| compound | symmetry | case | theory | remark | result | experiment |
|---|---|---|---|---|---|---|
| lead monotelluride | P63/mmc | +1.2% equibiaxial strain in (11-20) | DFT-HSE06 | - | calculated band gap 0.46 eV | unstrained PbTe (cubic): band gap = 0.32 eV (300 K, direct) |
| B1 cadmium(II) selenide | - | - | DFT-r2SCAN | - | shear modulus (Hill average) 33.62 GPa; Young's modulus (Hill average) 87.09 GPa; elastic constant C11 121.9 GPa; elastic constant C12 45.43 GPa; elastic constant C44 30.85 GPa; Poisson's ratio (Hill average) 0.295 | CdSe (P63mc): shear modulus = 15.3 GPa, Young's modulus = 42 GPa, Poisson's ratio = 0.37 |
| titanium(IV) oxide-II | - | - | PBEsol+DMFT | - | largest lasting moment of a d shell in the paramagnet 0.000 μB; largest instantaneous moment of a d shell 1.156 μB | - |
| SnSiC | P-3m1 | - | DFT-r2SCAN | without LO-TO splitting | top optical phonon 808 cm-1 | - |
| Au4Cu3 | I4/mmm | - | DFT-PBEsol | - | energy of formation -0.03 eV/atom | - |
| cubic perovskite BaNbO3 | Pm-3m | - | DFT (LDA) | without LO-TO splitting | top optical phonon 567 cm-1 | - |
| Cs4Na2Li2TeSe3 | Fmm2 | at 3 GPa | DFT-HSE06 | - | calculated smallest direct gap 3.279 eV | - |
| LaCo2GeSi | I4mm | - | DFT-PBEsol | without LO-TO splitting | top optical phonon 385 cm-1 | - |
| Co4Ni | I4/m | - | PET-OMat-S (machine-learned potential) | - | volume 10.8 Å³/atom | - |
| Ga2NP | R3m | -2% uniaxial deformation along [1-100] | PET-MAD-S 1.6 (machine-learned potential) | - | volume 15.5 Å³/atom | - |
| LaCu2Zn2 | I4/mmm | - | DFT-HSE06 | - | calculated band gap 0.00 eV | - |
| Cu2ZnGeSe2Te2 | Fmm2 | in the Cu2CdGeSe2Te2 lattice | DFT-PBEsol | - | density of states within about 0.2 eV of the Fermi level 0.137 states/eV per atom | - |